O-vacancy defect near the interface of an amorphous Al2O3 film on amorphous InGa3Zn2O8, 2.3 Å into the amorphous InGa3Zn2O8 from interface 2, total charge +1, reaction: H in the O vacancy → the vacancy + H on a nearby anion | HISS + transition-state theory with a kT/h prefactor (remark: one path at one site in one model; the products have a lower arrangement; not checked against measurements) | log10 of the reverse-reaction rate per second with zero-point vibrational energy correction, 125 °C 4.6 | log10 of the reverse-reaction rate per second with zero-point vibrational energy correction, 400 °C 8.3
MoCp2 adsorbed on Mo(111) | rev-vdW-DF2 (remark: this method missed its lab check) | ΔE_f (vs. Mo(s), CH4(g), H2(g)) 7.55 eV